First-principles data

Be4Si2BPN8 (P1)
functional: r2SCAN
V/N: 8 Å³/atom

BeF₂ (I-42d)
functional: r2SCAN
heat of formation: -3.5 eV atom⁻¹
observed: BeF2 (phase not stated): formation enthalpy -1026.8 kJ/mol (298 K)

InPaO₄ (C2/c)
functional: HSE06
calculated direct gap Eg^dir: 4.62 eV

Mn₃WO₆ (Pa-3)
functional: r²SCAN+U
heat of formation: -2.1 eV atom⁻¹

Na2ZnSn (Cmcm), (310) surface
functional: r2SCAN
surface energy: 0.5 J/m2

CrVO4-type AlPO₄, (112) slab
functional: r2SCAN
ionization energy: 8.1 eV

CrSI (Pmmn)
functional: r²SCAN+rVV10
V/N: 26 Å³/atom

Y₂Fe₃Ru (R-3m)
functional: r2SCAN
modulus of rigidity: 43 GPa
elastic modulus (E): 113 GPa

InThMo2N5 (P3)
functional: r²SCAN+rVV10
density: 8.94 g/cm³
ΔE vs. competing phases: 113 meV/atom
cohesive energy: 5.81 eV atom⁻¹
electronic density of states at the Fermi level N(EF): 0.10 per eV per atom

Rh₃Sn (I4/mmm)
functional: r2SCAN
V/N: 15 Å³/atom

MnFe₂Ir (P4/mmm)
functional: r2SCAN
density: 11.60 g/cm³
cohesive energy: 5.11 eV atom⁻¹
electronic density of states at the Fermi level N(EF): 0.469 per eV per atom

Ba₂NiIrO₆ (R-3m), (10-10) slab
functional: r2SCAN
remark: may be polar
surface energy: 0.9 J/m2

Co₃C₂ (C2/m)
functional: r2SCAN
heat of formation: 0.1 eV atom⁻¹

SnSb₂Se₃S (Pnma)
functional: r²SCAN+rVV10
V/N: 27 Å³/atom

Ba₃Sb₂P₄ (Cc)
functional: r2SCAN
V/N: 31 Å³/atom

Tc₂MnB (Cmcm), (112) slab
functional: r2SCAN
surface energy: 2.8 J/m2